{"formula": "Cu2BeGeS4", "sg": "I-42m", "xc": "r²SCAN", "lattice thermal conductivity along a at 300 K by the Boltzmann equation in r2SCAN [W/(m K)]": 9.48, "lattice thermal conductivity along b at 300 K by the Boltzmann equation in r2SCAN [W/(m K)]": 9.48, "lattice thermal conductivity along c at 300 K by the Boltzmann equation in r2SCAN [W/(m K)]": 8.62, "free path beyond which half of the heat is carried at 300 K by the Boltzmann equation in r2SCAN [nm]": 127.2, "mean lattice thermal conductivity with one isotope of each element at 300 K by the Boltzmann equation in r2SCAN [W/(m K)]": 9.33, "share of the heat-carrying phonons' scattering that is by four-phonon collisions at 300 K by the Boltzmann equation in r2SCAN [%]": 12.0}
{"formula": "Nb3Mo3AlSn", "sg": "R3", "xc": "r²SCAN", "resistivity times mean free path [10⁻¹⁶ Ω m²]": 34.4, "resistivity times mean free path, along the best axis [10⁻¹⁶ Ω m²]": 27.5, "resistivity times mean free path, along the worst axis [10⁻¹⁶ Ω m²]": 39.4, "spin polarisation of the current, negative for the minority spin [%]": 0.00}
{"formula": "SmPdCd", "sg": "P-62m", "xc": "r²SCAN", "resistivity at 300 K of a square wire 8 nm wide in r2SCAN, with any correction for spin-orbit coupling [μΩ cm]": 42.5, "Drude lifetime of the electrons at 300 K in r2SCAN, with any correction for spin-orbit coupling [fs]": 7.9, "phonon-limited resistivity at 77 K by Ziman's formula [μΩ cm]": 11.12, "plasma energy in r2SCAN, with any correction for spin-orbit coupling [eV]": 3.43, "rise of the phonon-limited resistivity with temperature at 300 K in r2SCAN, with any correction for spin-orbit coupling [% per K]": 0.343, "ratio of the highest to the lowest resistivity by direction in r2SCAN, with any correction for spin-orbit coupling": 2.00}
{"formula": "In2SbP", "sg": "R3m", "xc": "HSE06", "calculated band gap [eV]": 0.00}
{"formula": "YCuTe2", "sg": "P2/m", "xc": "strained cells' stresses (r2SCAN+rVV10)", "longitudinal modulus, as AMSET was given it [GPa]": 81}
{"formula": "Ba2ZnSi3", "sg": "Fmmm", "xc": "r²SCAN", "volume [Å³ per atom]": 25.8}
{"formula": "C14 ScFe2 (10-12) surface", "sg": "P6_3/mmc", "xc": "r²SCAN", "work function [eV]": 3.30}
{"formula": "Cd3TeSe2", "sg": "Fdd2", "xc": "r2SCAN+rVV10", "net magnetic moment [μB per atom]": 0.00}